Computed values

r2SCAN+SOC predicts that a (110)-oriented surface of Y₄AgAl₃ (P4/mmm, #123) (10.0-Å-thick slab) has a work function of 3.3 eV.
r2SCAN+SOC gives the (0001) surface of IrPd3As8 (R-3) (10.4 Å film) a work function of 4.9 eV.
HSE06 gives a neutral vacant selenium site (VSe) in a sheet of ordered HfS₁.₆Se₀.₄ (calculated in a cell of 30 atoms) (remark: doubtful) a work function of 4.7 eV.
vdW-DF3-opt2 gives a (100)-oriented film of YPdAs (≈14-Å-thick layer, indices in the ordered crystal's lattice basis) a work function of 2.9 eV.